orthorhombic CdSn7O8 (space group Pmm2) by LDA => density of states within about 0.4 eV of the Fermi energy 0.116 states/eV per atom